The (11-20) surface of RbMgIrCl6 in P312 (9.4 Å film) was studied in HSE06, where its E_surf equals 0.37 J/m^2. A (001)-oriented film of TiGe (thickness ≈ 9 Å, Hf substituted for the outermost Ti) was studied in WC, where its vacuum work function equals 3.54 eV. WSeTe in Pmmn was studied in rVV10, where its volume equals 24.2 A^3/atom. Within PBEsol+DMFT, neutral platinum on the silver site (PtAg) in MnPt2Ag in P4/mmm, no. 123 (32 atoms per supercell) is found to have a largest lasting magnetic moment of any d shell in the paramagnetic regime of 3.948 μB and a largest equal-time local magnetic moment of any d shell of 4.053 μB.